First-principles data

formula	space group	functional	bulk modulus [GPa]
Mg6Y2Zr	P6/mmm, hexagonal	WC	47
Ti15In6Bi2As	Fmmm, orthorhombic	PET-OMAD-S (machine-learned potential)	107